The point defect Bi_B in c-boron arsenide (charge +2, atom: As with 3 B at 2.05 Å and 1 Bi at 2.51 Å, 2.5 Å from the defect) was studied in PBEsol ΔSCF on r2SCAN geometries (remark: such values missed their lab check; one k-point can split like atoms by about 0.3 eV; less sure, as charge may have moved towards the hole), where its core-level As 3d binding-energy shift (relative to the perfect crystal) equals 1.12 eV.
interstitial fluorine just below the Co/Si-terminated (100) surface of CoSi (F: 1.3 at./nm², strongest-binding site ≤ 2.15 Å deep) was studied in rev-vdW-DF2, where its largest displacement of a host atom equals 0.95 Å and its strain energy of the host lattice equals 2.09 eV.
The removal of one surface atom as SiCl4(g) on otherwise clean, siloxane-terminated (0001) surface of α-quartz SiO2 at an adsorbed HCl coverage of 7.0 nm⁻² (1.44 nm² surface cell) was studied in HSE06//r2SCAN+rVV10 (remark: not checked against measurements; a rebuilt layer, which a real surface needn't reach; an upper bound), where its removal energy (at the easiest site found, with any ligands taken from the surface) equals 1.99 eV.
Within ωB97X-D3(BJ), gaseous BCl2(NC4H8)⁺ (doublet, cation of: dichloro(pyrrolidino)borane) is found to have a Hirshfeld charge on the B atom of 0.23 e, a Hirshfeld charge on each Cl atom of 0.05 e, a Hirshfeld charge on the pyrrolidino ligand of 0.67 e, a Hirshfeld spin population on the B atom of 0.04, a Hirshfeld spin population on each Cl atom of 0.03 and a Hirshfeld spin population on the pyrrolidino ligand of 0.90.
the reaction Ti(N(CH3)2)2Cl* → Ti(N(CH3)2)2* + Cl* on Si/Ti-terminated C54-TiSi2(131) (axes a < b < c) was studied in harmonic transition-state theory on RPBE//rev-vdW-DF2 (remark: the barrier may be too low, as DFT didn't follow the whole path), where its log10 of the forward rate constant in s⁻¹ (200 °C) equals 6.0, its log10 of the forward rate constant in s⁻¹ (300 °C) equals 7.4, its log10 of the forward rate constant in s⁻¹ (400 °C) equals 8.3 and its log10 of the backward rate constant in s⁻¹ (300 °C, per site at unit coverages) equals 6.0.
A surface Hf atom (bonded to 6 O, and to Cl of the adsorbate; 1.6 Å below the adsorbate-free surface's top heavy atom; one of 2 alike) beside intact adsorbed AlMeCl2 on hydroxylated monoclinic HfO2(-111), with 2.3 terminal OH and 2.3 bridging OH per nm² (coverage 0.76 per nm²) was studied in HSE06 ΔSCF on r2SCAN+rVV10 geometries (remark: its lab check passed, but had no case like this; a bond of the surface opens; less sure for a transition metal in a compound), where its core-level Hf 4f7/2 binding-energy shift (relative to the substrate's own line) equals 0.18 eV.
Within HSE06 (partly with r2SCAN force constants) + T-matrix and Boltzmann transport, the point defect Br_C in 3C-silicon carbide (defect charge +1, conc. 1E20 cm-3, temp. 300 K, relaxation-time approx., w/o free-carrier scattering) (remark: the same calculation in r2SCAN missed its lab check on dopants that give free carriers; the defect's scattering is probably a little low; may not be converged in the phonon mesh; from a small supercell, whose images affect the defect strongly) is found to have a phonon frequency (below which 50% of the heat is carried) of 2.0 THz and a phonon mean free path (below which 50% of the heat is carried) of 2500 nm.
the reaction of ZrF4 with HBr to form ZrBrF3 and HF in the gas phase was studied in transition-state theory with Eckart tunneling on ωB97M-V//ωB97X-D3(BJ) (remark: this method missed its lab check on rates), where its log10 of the rate constant in cm³ molecule⁻¹ s⁻¹ (100 °C, high-pressure limit) equals -15.6, its log10 of the rate constant in cm³ molecule⁻¹ s⁻¹ (200 °C, high-pressure limit) equals -15.0, its log10 of the rate constant in cm³ molecule⁻¹ s⁻¹ (300 °C, high-pressure limit) equals -14.5 and its log10 of the rate constant in cm³ molecule⁻¹ s⁻¹ (400 °C, high-pressure limit) equals -14.2.
Within r2SCAN, rock salt AlN with Sr on 8.33% of the cation sites and Ge on 8.33% of the cation sites (stress-free, one quasi-random Al40Sr4Ge4N48 cell) (remark: the same calculation in r2SCAN+rVV10 missed its lab check) is found to have an energy relative to the wurtzite phase of 502.3 meV per formula unit.
Within rev-vdW-DF2, the band of the O-H stretch of OH bonded to Al (the lower in wavenumber of 2 such; one mode per cell) at the reacting site before the step O-H* + HfCl4 → O-HfCl3* + HCl on amorphous Al2O3 with 7.2 OH/nm² (cell area 1.1 nm²) (remark: not checked against measurements; one small patch, and a learned potential made the glass; other bonds also changed, which the equation doesn't show) is found to have an infrared intensity (per cell, field normal to the surface) of 27 km/mol.
P on Ge's site next to a vacancy of Ge in diamond-cubic Ge (Fd-3m) (at the measured lattice, charge -2, spin 1/2, about Cs symmetry, nucleus: Ge with 4 Ge at 2.45 to 2.49 Å, 4.33 Å from the atom with the most spin, mean of 2 alike) was studied in PBEsol on HSE06 geometries (remark: probably depends on the cell's size; sensitive to the k-mesh; the isotropic part lacks core polarization), where its isotropic ⁷³Ge hyperfine coupling a equals -7.17 MHz and its axial ⁷³Ge hyperfine coupling b (A∥ = a + 2b) equals -1.78 MHz.
the solution-phase reaction TiF3(OSi(OH)3) + H3PO4 = TiF3(OP(O)(OH)2) + Si(OH)4 (as written, in water) (in pure water, 1 M undissociated molecules, continuum solvation only) was studied in LC-ωPBE-D3(BJ)/SMD//B3LYP-D4 (remark: checked against only a few measurements), where its Gibbs energy of reaction at 25 °C equals 9.1 kJ/mol.
the reaction CCHCHCHCC* → CCCHCHCC* + H* on Rh(100) was studied in r2SCAN+rVV10//rev-vdW-DF2 (remark: the same calculation in rev-vdW-DF2 missed its lab check), where its activation barrier from the adsorbed reactant equals 0.38 eV.
An F atom (bonded to C; one of 2 alike) of intact adsorbed CHF3 on TiO2(101) (anatase, clean surface) (adsorbate coverage of 0.86 per nm²) was studied in HSE06 ΔSCF on r2SCAN+rVV10 geometries (remark: its lab check passed, but had no case like this), where its core-level F 1s binding energy (from the vacuum level of the adsorbate-free surface, calibrated to one measured line) equals 693.74 eV.
Within r2SCAN+rVV10, EtOH adsorbed on bare tetragonal SrTiO3(001), SrO-ended (coverage 0.83 per nm², reacted: split into C2H5O (on Sr) and H (on O), 1 O-H bond opened) (remark: the real surface's reconstruction is left out) is found to have a shortest bond from adsorbate O to surface Sr of 2.54 Å, a shortest bond from adsorbate H to surface O of 0.98 Å and a shortest hydrogen bond (O-H···O, from the surface's H to the acceptor) of 1.64 Å.
the intermediate of the Al(OH)2(H2O)-AsH2 + HBr reaction (AlAs cluster model, Al–As cleavage, in water) (3 further explicit waters, etchant at 1 mol/L, its parts already together, direct path with no adduct; at this point: with the bond whole and no new group other than water on the metal) was studied in ωB97M-V/SMD//B3LYP-D4, where its Al-As Wiberg bond order (bond to the leaving group) equals 0.33, its intrinsic atomic orbital charge on the central Al equals 1.44 e and its intrinsic atomic orbital charge on the leaving As equals 0.24 e.